Relaxed structures from a DFT study of W on In's site near the interface of amorphous HfO2 on amorphous In3GaZn2O8

They can include metastable forms and reference structures, such as a clean host or a free molecule. Learned potentials proposed many of the starting structures, and made any amorphous part.

A periodic cell (Ga20Hf80In59O320WZn40, charge +2, net moment 1 μB), relaxed in HSE06:
520
Lattice="11 11 0 -11 11 0 0 0 26.6804" pbc="T T T"
O -2.785 12.673 0.123
O 5.162 14.386 0.063
In -9.29 9.306 0.23
O 4.359 5.673 0.298
In 1.782 9.12 0.265
O 4.353 16.921 0.346
O -6.071 11.117 0.65
O 4.063 11.14 0.574
Ga 0.817 4.048 0.739
O 3.572 8.243 0.684
O -7.542 8.357 0.725
Ga 0.833 15.17 0.733
O -0.504 5.379 0.931
O -0.505 16.485 0.909
In -1.365 1.785 0.969
W -1.253 12.903 0.961
Zn 4.775 12.824 1.12
O 0.358 18.86 1.133
O 0.404 7.782 1.152
O 6.76 9.829 1.241
Zn -5.916 12.962 1.186
O -3.334 10 1.346
O -3.929 5.345 1.408
Zn 6.821 7.414 1.421
O -3.978 16.292 1.406
Zn -4.094 7.365 1.455
O -2.153 7.426 1.591
O -2.226 18.461 1.633
In -1.27 9.425 1.754
O 0.555 13.615 1.825
In -1.241 20.364 1.785
O 0.57 2.57 1.917
O 1.938 5.038 1.938
O 0.846 10.205 1.855
O -10.253 10.26 1.909
In -9.054 11.981 1.941
In -6.212 9.572 1.994
In 4.755 9.604 2.01
Zn 5.759 15.091 2.024
O 1.915 16.11 1.976
In 3.693 6.48 2.057
In 3.652 17.603 2.131
Zn 7.15 11.463 2.165
In -2.125 16.321 2.307
In -2.11 5.254 2.386
Ga 0.74 6.418 2.4
O 9.134 11.257 2.421
O -1.488 11.594 2.386
In 1.773 11.977 2.443
Ga 0.72 17.518 2.399
Zn -3.766 11.459 2.488
O -7.429 13.196 2.491
O 6.306 13.244 2.453
Zn -5.016 15.163 2.543
O 3.445 13.191 2.604
O -4.525 13.31 2.595
O -5.608 7.695 2.748
O -1.766 14.224 2.671
O -1.881 3.157 2.771
O 5.341 7.639 2.759
O -7.893 10.462 2.994
O 2.152 7.306 3.228
O 3.098 10.407 3.189
Zn 3.001 3.853 3.303
O 4.654 16.072 3.323
O 2.093 18.417 3.261
Zn 3.065 14.923 3.351
O 4.601 5.047 3.467
O -5.244 10.699 3.583
O 5.759 10.746 3.587
O -0.503 16.929 3.643
O -0.515 6.009 3.655
In 1.53 20.311 3.74
In 1.548 9.145 3.763
O -0.718 9.177 3.861
Zn -6.785 11.885 3.905
Zn 7.598 13.451 3.92
O -0.722 20.082 3.899
In -0.033 3.297 4.022
Zn 4.285 11.916 3.955
Zn -3.126 13.541 3.998
In -0.005 14.572 4.029
O -3.109 16.61 4.213
O 0.614 1.239 4.31
O -3.09 5.648 4.254
O 0.677 12.395 4.301
In 9.876 11.101 4.523
In -5.213 6.542 4.622
In -1.777 7.425 4.644
In -1.022 11.17 4.552
In 5.701 6.624 4.673
In -1.809 18.392 4.66
O 1.802 4.004 4.759
O -3.734 8.111 4.813
O 7.244 8.11 4.847
O -2.978 11.684 4.814
O 1.847 15.078 4.794
O 7.973 11.709 4.926
In -4.4 9.913 5.349
In 6.602 9.952 5.335
O -1.209 3.684 5.648
O -7.568 12.316 5.552
O 3.469 12.367 5.587
O -1.27 14.644 5.614
O 3.822 17.921 5.64
O 3.796 6.907 5.7
O -3.959 14.102 5.679
O 7.036 14.108 5.673
O 1.807 9.213 5.8
O -9.169 9.318 5.778
Ga -2.915 4.652 5.854
Ga -2.968 15.686 5.87
In 2.566 5.252 6.235
O -4.697 5.523 6.344
In -9.513 12.06 6.273
In 1.541 12.166 6.306
In 2.607 16.313 6.292
O -4.697 16.541 6.34
O -6.272 9.71 6.352
O 4.716 9.707 6.36
O -1.139 7.938 6.535
Ga -7.659 8.467 6.525
O 10.595 10.998 6.528
O -0.312 11.055 6.516
O -1.129 18.892 6.535
Ga 3.339 8.458 6.577
In -3.395 12.441 6.923
In 7.615 12.439 6.938
Zn -5.522 14.585 6.895
Zn 5.498 14.593 6.897
Zn 0.286 9.155 7.009
Ga -6.772 11.4 6.958
Ga 4.249 11.397 6.98
Zn 0.276 20.143 6.983
O -3.522 10.383 7.167
O 7.433 10.37 7.199
O -5.443 12.566 7.393
O 5.566 12.573 7.421
O -2.192 16.3 7.441
O 3.82 4.275 7.504
O -2.2 5.301 7.455
O 0.991 5.506 7.494
O 3.832 15.272 7.523
O 0.981 16.509 7.492
In -0.44 3.954 7.674
In -0.456 14.965 7.677
O 0.826 2.22 7.918
Ga -1.862 7.033 7.929
O -8.297 11.253 7.936
O 2.705 11.271 7.939
O 0.836 13.268 7.941
Ga -1.878 18.035 7.942
O -1.929 13.296 8.04
O -1.938 2.307 8.068
Zn -4.644 6.05 8.169
Zn -4.678 17.058 8.173
O 2.798 19.081 8.241
O 2.826 8.091 8.306
In -0.72 11.572 8.576
In 10.265 11.561 8.574
O -3.475 7.561 8.713
O 7.511 7.55 8.725
O -4.68 15.079 8.794
O 6.331 15.082 8.812
O 0.453 9.761 8.872
O 0.444 20.746 8.859
Zn 1.454 6.706 8.995
Zn 1.45 17.709 9.001
In -3.969 9.657 9.067
In 7.016 9.662 9.085
O -0.609 7.017 9.284
O -0.616 18.008 9.285
Zn -5.572 12.327 9.428
Zn 5.431 12.332 9.445
Zn -8.894 12.905 9.366
Zn 2.111 12.937 9.393
In -8.431 9.749 9.539
O -5.957 10.391 9.54
In 4.286 4.454 9.561
In 2.591 9.777 9.556
O 5.01 10.398 9.57
In 4.312 15.458 9.574
O -1.979 10.041 9.725
O 9.014 10.034 9.738
O -3.703 12.264 9.71
O 7.295 12.254 9.739
In -2.997 14.356 9.748
In -2.985 3.353 9.757
O -0.974 4.226 9.793
O -5.732 6.412 9.834
O 5.25 6.405 9.829
O -0.99 15.22 9.785
O -7.03 13.439 9.877
O 3.978 13.448 9.897
O 2.655 16.651 10.248
O 2.638 5.644 10.256
Ga -0.52 8.789 10.268
Ga -0.529 19.79 10.26
O -0.589 1.188 10.522
O -0.587 12.191 10.521
O 1.305 8.03 10.722
O -8.699 11.425 10.747
O 1.303 19.035 10.701
Ga -1.212 5.892 10.78
O 2.301 11.441 10.757
Ga -1.223 16.892 10.773
In -4.003 7.047 10.983
In 6.983 7.046 10.987
In 3.753 7.178 11.121
O -4.354 9.063 11.148
In 3.78 18.162 11.15
O 1.639 2.948 11.188
O -3.002 5.259 11.169
O 6.629 9.062 11.153
In -2.494 11.577 11.248
O 1.637 13.956 11.184
O -3.013 16.257 11.151
O -1.85 7.652 11.327
In 8.514 11.576 11.266
O -1.858 18.649 11.32
O -7.425 9.135 11.499
O 3.563 9.142 11.539
Ga -5.837 10.117 11.512
Ga 5.154 10.123 11.54
In -0.399 3.018 11.585
In -0.401 14.018 11.588
O -2.491 2.701 11.778
Zn -10.259 11.372 11.849
O -2.495 13.697 11.764
Zn 0.74 11.366 11.852
In -7.448 12.902 11.918
In 3.556 12.909 11.933
O 4.035 4.057 12.092
In 2.019 4.769 12.113
O -0.221 9.675 12.09
O 4.046 15.063 12.102
In 2.028 15.774 12.099
O -0.222 20.677 12.08
O -0.139 5.221 12.171
O -5.582 11.866 12.202
O 5.419 11.878 12.223
O -0.136 16.222 12.15
O 5.384 6.746 12.535
O -5.588 6.739 12.556
In 1.299 8.306 12.797
In 1.302 19.313 12.775
Zn -2.963 4.202 12.914
Zn -2.969 15.204 12.891
O -2.95 10.692 13.019
O 8.045 10.688 13.034
In -1.896 8.785 13.089
O 2.598 17.593 13.143
In -1.898 19.787 13.079
O -0.179 1.504 13.163
O 2.584 6.584 13.175
O -0.175 12.503 13.157
Ga 4.957 5.093 13.259
Ga 4.977 16.083 13.277
O -8.379 12.009 13.569
O 2.621 11.998 13.571
O -5.803 9.844 13.662
O 5.198 9.856 13.674
O -4.623 15.091 13.78
O 6.387 15.08 13.82
O -0.314 18.481 13.846
O -0.32 7.477 13.867
O 1.229 14.918 13.931
O 1.225 3.927 13.956
Zn -5.136 8.042 13.995
Zn 5.859 8.044 13.969
O 7.716 7.722 14.081
O -3.275 7.759 14.137
Hf -4.635 11.392 14.201
Hf 6.355 11.416 14.214
Zn -7.626 10.367 14.323
Zn 3.367 10.354 14.335
Hf -0.035 16.569 14.346
O -1.817 4.594 14.43
Hf -0.041 5.568 14.376
O -1.809 15.583 14.396
O -8.766 8.771 14.626
Hf 1.188 2.024 14.684
O 2.221 8.759 14.661
Zn -1.206 11.725 14.693
Zn 9.791 11.729 14.714
Hf 1.196 13.027 14.679
O 4.313 5.294 14.999
O 4.317 16.299 15.009
O -5.778 12.911 15.081
O 5.204 12.926 15.113
Hf 3.128 6.988 15.342
Hf 3.13 18.001 15.329
O 0.492 10.947 15.402
O -10.499 10.954 15.401
O -2.914 11.429 15.39
O 8.073 11.459 15.395
Zn -2.715 6.724 15.598
O -0.552 13.437 15.65
Zn -2.709 17.716 15.558
O -0.558 2.447 15.671
O -6.108 7.973 15.696
O 4.885 7.974 15.665
Hf -5.17 14.892 15.748
O 1.477 5.913 15.826
Hf 5.808 14.897 15.79
O 1.489 16.892 15.774
O -5.125 10.748 16.18
O 5.863 10.768 16.19
O -8.534 13.369 16.231
O 2.466 13.361 16.232
O -0.986 16.95 16.224
O -0.999 5.945 16.269
O -7.864 10.699 16.294
O 3.116 10.708 16.296
Hf -1.754 3.861 16.447
O -4.051 5.446 16.407
O -3.508 13.802 16.369
O 7.473 13.809 16.412
Hf -1.739 14.858 16.407
O -4.044 16.444 16.371
Hf -9.617 9.724 16.671
Hf 1.368 9.743 16.687
Hf -6.648 12.205 16.824
Hf 4.334 12.202 16.854
O 7.647 7.942 17.047
O -3.353 7.934 17.108
Hf -5.182 8.937 17.218
Hf 5.818 8.929 17.186
O 2.442 18.81 17.209
O 2.49 7.827 17.282
Hf -3.199 11.918 17.305
Hf 7.782 11.915 17.322
O -6.319 14.389 17.325
O -0.206 8.286 17.414
O 4.633 14.397 17.362
O -0.205 19.29 17.373
O 0.131 4.109 17.614
Hf 0.637 6.409 17.642
O 0.169 15.126 17.569
Hf 0.66 17.419 17.59
O -1.522 10.676 17.702
O 9.476 10.688 17.671
Hf 2.01 3.308 17.906
Hf 2.048 14.323 17.903
O -2.369 4.653 18.244
O -1.727 13.091 18.209
O -2.339 15.669 18.186
O -1.751 2.076 18.254
O -5.048 12.258 18.293
O 5.936 12.278 18.34
Hf -3.913 17.017 18.332
Hf -1.953 19.808 18.331
Hf -3.923 6.015 18.37
O 5.315 7.379 18.415
Hf -1.951 8.803 18.39
O -5.68 7.396 18.46
O 4.499 9.889 18.513
O 7.22 10.027 18.512
O -9.691 10.65 18.485
O 1.284 10.691 18.491
O -6.476 9.904 18.569
O -3.76 10.029 18.554
O 2.184 5.179 18.703
O -7.619 12.893 18.669
O 3.356 12.882 18.699
O 2.203 16.192 18.709
O 0.912 2.117 19.124
O 0.898 13.168 19.138
Hf -0.504 0.558 19.224
Hf -0.504 11.584 19.229
O -4.974 15.777 19.334
O 5.969 15.802 19.346
Hf -0.955 3.666 19.444
Hf 3.62 8.144 19.359
Hf -5.746 13.974 19.393
Hf -0.915 14.705 19.384
O -0.312 5.878 19.523
O -2.662 7.177 19.541
Hf -7.303 8.173 19.477
Hf 5.226 13.995 19.467
O -0.271 16.929 19.476
O -2.64 18.184 19.459
O 1.514 7.726 19.773
O 1.588 18.763 19.793
Hf 5.881 10.713 20.007
O -0.972 20.472 20.012
O -0.981 9.469 20.066
Hf -5.033 10.722 20.067
Hf -8.477 11.661 20.058
Hf 2.482 11.701 20.129
O -4.162 13.342 20.458
O 6.812 13.447 20.537
Hf 1.549 5.777 20.622
O 3.647 6.56 20.631
Hf 1.564 16.807 20.615
O -1.154 1.924 20.707
O 2.722 9.728 20.748
O -6.471 12.006 20.72
O -1.199 12.982 20.669
O -2.265 15.529 20.68
O 3.677 17.547 20.689
O -2.27 4.476 20.778
O -8.234 9.743 20.81
O 4.502 12.057 20.75
O -5.883 9.047 20.946
O 5.091 9.03 20.883
O 0.509 3.974 21.022
O -10.339 11.185 20.992
O 0.621 11.21 21.022
O 0.466 15.052 21.027
Hf -1.674 6.33 21.14
O -6.674 14.643 21.101
Hf -1.656 17.368 21.091
Hf 0.747 9.077 21.213
O 4.303 14.693 21.207
Hf 0.745 20.09 21.204
O 7.329 10.674 21.334
O -3.614 10.629 21.462
O -8.661 12.884 21.719
O 2.264 12.949 21.763
O 0.126 6.96 21.907
Hf -3.466 14.449 21.878
O 0.149 18.021 21.878
Hf 0.357 2.128 22.045
Hf 7.468 14.474 22.025
O -2.964 18.608 22.016
Hf 0.245 13.211 22.07
Hf 4.427 5.443 22.162
O -2.834 7.66 22.158
O -4.545 16.143 22.323
Hf 4.393 16.492 22.275
O -4.586 5.229 22.402
O 2.298 5.581 22.498
O 2.27 16.645 22.546
Hf 3.956 9.069 22.577
Hf -7.043 9.204 22.642
Hf 8.231 9.514 22.557
Hf -6.814 13.123 22.617
Hf -2.651 9.574 22.733
Hf 4.117 13.151 22.678
O 2.023 8.487 22.822
O -0.765 20.413 22.796
O -0.632 9.442 22.93
O 2.007 19.612 22.876
O -2.09 16.441 23.006
O -2.156 5.343 23.113
O 4.146 11.012 23.099
O 4.917 7.276 23.194
O -6.601 11.071 23.2
O -4.725 13.298 23.2
O -2.024 13.643 23.188
O -2.146 2.565 23.296
O -6.184 7.426 23.302
O 6.153 13.325 23.299
O -6.919 14.992 23.573
O 0.587 0.654 23.723
O 0.332 11.883 23.718
O 4.057 15.051 23.714
Hf -3.781 17.575 23.717
O 0.429 3.204 23.794
Hf -3.716 6.604 23.763
Hf 1.351 6.781 23.809
O 0.444 14.391 23.809
Hf 1.378 17.902 23.796
O 7.235 8.665 24.114
O -3.714 8.678 24.247
O 8.526 10.881 24.239
O -2.292 10.936 24.424
Hf -1.268 4.125 24.517
Hf -1.294 15.352 24.483
O -7.768 12.842 24.56
Hf -3.391 12.794 24.584
O 3.125 12.829 24.61
Hf 7.484 12.679 24.721
Hf -0.541 21.268 24.675
O 3.921 9.066 24.753
Hf -0.218 10.226 24.781
O -0.068 5.795 24.911
O -7.187 9.304 24.904
O -5.244 16.681 24.928
O -0.02 16.969 24.927
O -5.241 5.855 25.012
O 2.845 6.207 24.999
O 2.848 17.384 25.051
O 0.593 8.277 25.236
Hf 3.905 11.021 25.187
O 5.979 11.225 25.197
O -4.701 11.313 25.221
Hf 1.106 13.036 25.188
O -3.044 14.668 25.232
Hf 1.177 1.866 25.263
Hf -6.788 11.216 25.349
O 0.542 19.546 25.254
O -2.541 17.307 25.392
O -3.004 3.513 25.458
Hf 3.848 4.25 25.539
O -2.615 6.36 25.495
Hf 4.547 7.279 25.544
O 1.788 10.702 25.538
Hf -6.478 7.481 25.604
Hf 3.854 15.46 25.658
Hf 7.249 9.789 25.934
Hf -3.577 9.8 25.999
O -0.147 0.54 26.201
O -0.417 3.09 26.2
Zn -4.089 4.859 26.248
O -1.539 9.177 26.202
O -0.481 14.231 26.224
O 2.128 14.616 26.24
O 2.15 3.479 26.275
Hf -0.918 7.067 26.339
O 6.225 8.037 26.344
Zn -4.3 15.646 26.308
Hf -0.983 18.152 26.318
O -1.751 20.181 26.269
O -0.234 11.81 26.415
O -5.723 14.104 26.351
O -8.619 11.345 26.49
O -4.894 8.371 26.615
O 7.973 11.982 26.629
